formula; system; method; remark; result
dissociation of SiBrCl* into SiBr* and Cl* on the Si-terminated TiSi(210) surface (lattice parameters b < c < a); -; rev-vdW-DF2; not checked against measurements; surface reaction energy ΔE, each adsorbate in its own cell 0.03 eV
pristine cobalt (0001) substrate; "surface Co atom (bonded to 9 Co, and to 2 F of the adsorbate; 0.1 Å above the adsorbate-free surface's top heavy atom) beside reacted ClF3 (split into Cl (on Co) and 3 × F (on Co)), coverage 1.19 per nm²"; r2SCAN ΔSCF on r2SCAN+rVV10 geometries; "its lab check passed, but had no case like this; its calibration, in a metal, may not carry over; other products may be lower; about the mean of a spin-split line"; BE(Co 2p3/2) relative to the Fermi edge with single-line experimental calibration 778.40 eV
the gas-phase dissociative ionization e⁻ + GeFI → GeI⁺ + F + 2 e⁻; -; ωB97M-V//ωB97X-D3(BJ); not checked against measurements; thermodynamic threshold (T = 0 K) 12.47 eV
fluorinated alpha-Al2O3(0001), 10.2 F/nm²; reaction Al(acac)* + 2 F* → Al vacancy + AlF2(acac)(g) at a top Al atom (originally bonded to 3 F and 3 O), in a rebuilt form of the surface, 1.37 nm² cell; r2SCAN+rVV10; "not checked against measurements; the starting site has a lower form; the surface has many rebuilt forms, and lower ones may exist"; E_des(etch product) 5.18 eV